DFT results

PdGaAl (space group I4mm, No. 107) / DFT-PBEsol / density of states within about 0.4 eV of the Fermi level: 0.238 states/eV per atom
NbRhAl₂ (space group P4/mmm, No. 123) / PET-OMAD-S (machine-learned potential) / volume: 14.8 Å³ per atom
BaMo₃Se₃ (space group P6₃/m, No. 176), (101̄0) face, thickness t = 7.7 Å / DFT-HSE06 (remark: doubtful: it includes the strain energy of another functional's geometry) / surface energy: 0.33 J/m²
PdSn₅ (space group Fmmm, No. 69), Co-on-Pd substitution (Co_Pd), 1/4 substitution / DFT-r2SCAN / substitution energy: 1.39 eV
YAlN₂ (space group Pna2₁, No. 33), (010) face, thickness t = 3.5 Å / r2SCAN+D3(BJ)-ATM / electron affinity: 1.66 eV
CuGa₂AsTe₂ (space group I4̄m2, No. 119), (100) face, thickness t = 6.2 Å / MS0 (remark: doubtful) / work function: 4.62 eV
ordered Hf₁.₅Zr₀.₅BiAs (space group P3m1, No. 156), Pb-on-As substitution (Pb_As) (next to 6 Hf), 1/8 substitution / DFT-r2SCAN / density of states within about 0.4 eV of the Fermi level: 0.353 states/eV per atom
Cr₁₂Fe₂Ru (space group I4/m, No. 87) / PET-OMat-S (machine-learned potential) / bulk modulus: 199 GPa
Y2Sc2CSb2 (space group I4/mmm) / PET-MAD-S 1.6 (machine-learned potential) / bulk modulus: 73 GPa
VTaO₄ (space group P2₁/c, No. 14), (010) face, thickness t = 7.0 Å / DFT-HSE06 / calculated band gap: 2.73 eV
α-FeSi₂, Pb-on-Si substitution (Pb_Si), 1/16 substitution / DFT-r2SCAN / density of states within about 0.4 eV of the Fermi level: 0.419 states/eV per atom
CsKAgSb (space group Ama2, No. 40), (110) face, thickness t = 7.7 Å / DFT-r2SCAN / mean distance to the nearest neighbour: 3.107 Å / distance between the film's outermost nuclei: 6.790 Å / shortest distance between two atoms: 2.644 Å
ordered Cd₀.₂Hg₀.₆Zn₀.₂Te (space group R3m, No. 160), Sb-on-Te substitution (Sb_Te) (site 4 of 5), 1/20 substitution / DFT-r2SCAN / substitution energy: 1.47 eV
UB₂O₆, neutral O vacancy (V_O) (next to 1 U) in a sheet, 27 atoms per supercell / DFT-r2SCAN (remark: doubtful) / electron affinity: 5.61 eV
Ir₇Zn (space group Fm3̄m, No. 225), neutral C in an interstitial position (Cᵢ), supercell size: 32 atoms, chemical potential limit: Ir-rich / optB86b-vdW (remark: doubtful: it includes the strain energy of another functional's geometry) / formation energy: 1.81 eV
PbBi2S4 (space group R-3m), neutral Pb-on-Bi antisite, 28-atom cell, from the pure elements / DFT-HSE06 (remark: doubtful: it includes the strain energy of another functional's geometry) / formation energy: 0.69 eV
Nb₂W₅ (space group R3̄m, No. 166), (0001) face, thickness t = 19.3 Å / optB88-vdW / density of states within about 0.2 eV of the Fermi level: 0.675 states/eV per atom
ordered Sn₀.₂₅Ge₀.₇₅Se₀.₇₅Te₀.₂₅ (space group R3m, No. 160), (112̄0) face, thickness t = 10.1 Å / SCAN / ionization energy: 4.95 eV
ordered Hg₀.₂Zn₀.₈Se₀.₄Te₀.₆ (space group R3m, No. 160), (112̄0) face, thickness t = 6.3 Å / AM05 (remark: doubtful: it includes the strain energy of another functional's geometry) / surface energy: 0.28 J/m²
SrY4In5 (space group P4/mmm), (101) surface, 11.1 Å film / MACE-MPA-0 (machine-learned potential) / surface energy: 0.96 J/m²
CaLaPd₄Ge₂ (space group P6̄m2, No. 187) / DFT-HSE06 / calculated band gap: 0.00 eV
KCd₂F₅ (space group Immm, No. 71), O-on-F substitution (O_F) (3-fold site), 1/20 substitution / DFT-r2SCAN / lattice constant a: 3.484 Å / lattice constant b: 5.700 Å / lattice constant c: 11.83 Å / mean distance from the doped site to its 3 nearest neighbours: 2.258 Å / change in volume per atom: 0.614 %
PdCu₄Au₂ (space group P4̄m2, No. 115) / DFT-r2SCAN / volume: 14.8 Å³ per atom
Ag₂SnSb (space group P2₁/m, No. 11), neutral H in an interstitial position (Hᵢ), 32 atoms per supercell / rev-vdW-DF2 / density of states within about 0.4 eV of the Fermi level: 0.365 states/eV per atom